{"formula": "Bi₂ZnO₄", "sg": "P4/ncc, tetragonal", "xc": "r²SCANh", "theoretical energy band gap [eV]": 3.33}
{"formula": "HfSbTe", "sg": "P4/nmm, tetragonal", "xc": "r²SCAN+D4", "total magnetic moment per atom [Bohr magnetons per atom]": 0.00}
{"formula": "LuYO2S", "sg": "P3m1", "xc": "r2SCAN", "modulus of elasticity in shear [GPa]": 73, "modulus of elasticity [GPa]": 185}
{"formula": "Ba₃P", "sg": "C2/m, monoclinic", "case": "(021) face", "xc": "LDA", "surface formation energy [J/m^2]": 0.39}
{"formula": "HfZrN₂", "sg": "I4₁/amd, tetragonal", "case": "(001) face", "xc": "r2SCAN", "surface formation energy [J/m^2]": 1.60}
{"formula": "MoSi₂", "sg": "Pnma, orthorhombic", "case": "(101) face", "xc": "r2SCAN", "vacuum work function [eV]": 4.51, "experimental value": "MoSi2 (I4/mmm): work function 4.73 eV"}
{"formula": "Nb₂CoB₂", "sg": "P4/mbm, tetragonal", "xc": "r2SCAN", "modulus of elasticity in shear [GPa]": 173, "modulus of elasticity [GPa]": 424}
{"formula": "Li₃NiS₈", "sg": "R3̄, rhombohedral", "xc": "r2SCAN", "plasma frequency anisotropy ωp,mid/ωp,max along the principal axes": 1, "solar absorptance of a flat surface [%]": 63, "visible light transmittance of a film 10 nm thick [%]": 70, "plasmonic quality factor −ε1/ε2 at 633 nm": 0.21, "reflectance R at λ = 633 nm [%]": 36, "reflectance difference between polarizations at 633 nm [points]": 2}
{"formula": "α-PbO", "xc": "PBEsol, with HSE06's band energies", "hole momentum relaxation time [fs]": 12, "c-axis hole mobility (tetragonal, trigonal or hexagonal crystal) [cm²/Vs]": 18, "mobility of holes along the most favourable axis, computed using full matrix elements [cm²/Vs]": 18, "abs(S) at nh = 10¹⁸ cm⁻³ (same model) [μV/K]": 590, "m*_DOS,h (HSE06 bands) [mₑ]": 3.97, "in-plane (basal) mobility of electrons in a uniaxial crystal [cm²/Vs]": 160}
{"formula": "Au3InO6", "sg": "C2/m", "xc": "perturbation theory (r²SCAN)", "high-frequency dielectric constant ε∞ used in the AMSET calculation": 6.6}
{"formula": "Cu₄Te₅Se", "sg": "Pmmn, orthorhombic", "xc": "r2SCAN", "density [g/cc]": 6.72, "E_compound − E_competing phases [meV/atom]": 84, "cohesive energy of the solid [eV/atom]": 2.96, "density of states at the Fermi energy [per eV per atom]": 0.58}
{"formula": "Hf₃V₄O₁₆", "sg": "P1̄, triclinic", "xc": "r²SCAN+U", "theoretical energy band gap [eV]": 2.72}